| compound | case | theory | remark | favored charge state with the Fermi energy at the 4H-SiC VBM [e] | stable charge q for a Fermi energy at the 4H-SiC conduction-band edge [e] |
|---|---|---|---|---|---|
| Si on C's site near the interface of SiO2 on 4H-SiC(11-20) | 0.3 Å into the 4H-SiC from interface 2, at a site bonded to 1 O + 3 Si | r2SCAN | one site in one model; shallow levels aren't counted; includes a wider rearrangement of the stack; its depth differs with its charge | 2 | 0.00 |